{"compound": "η-AuSn4", "space_group": "Ccce", "system": "(001) surface, 10.0 Å film", "method": "DFT-LDA", "remark": "doubtful: it includes the strain energy of another functional's geometry", "surface energy [J/m2]": 0.7}
{"compound": "BeCoNiGe", "space_group": "F-43m, cubic", "system": "(110) surface plane, 7.7 Å thick", "method": "MACE-MPA-0 (machine-learned potential)", "surface energy [J/m2]": 1.3}
{"compound": "ScInO3", "space_group": "R3c, rhombohedral", "system": "(11-20) surface plane, 10.8 Å thick", "method": "MACE-MPA-0+D3(BJ) (machine-learned potential)", "surface energy [J/m2]": 1.7}
{"compound": "In4GaSb5", "space_group": "Cm, monoclinic", "system": "(010) surface plane, 9.3 Å thick", "method": "GGA-PBE", "surface energy [J/m2]": 0.3}